bare Ru(0001), surface Ru atom (bonded to 9 Ru, and to C of the adsorbate; 0.1 Å above the adsorbate-free surface's top heavy atom; one of 2 alike) beside intact adsorbed RuCpEt(CO)2, coverage 0.99 per nm² by PBEsol ΔSCF on r2SCAN+rVV10 geometries (remark: its lab check passed, but had no case like this; at best metastable, as a reacted form is lower) => Ru 3d5/2 core-electron binding energy (CEBE) from E$_{F}$ on a scale anchored to one measured line 279.73 eV, binding energy offset of the ruthenium 3d5/2 photoemission peak from the substrate's own peak -0.26 eV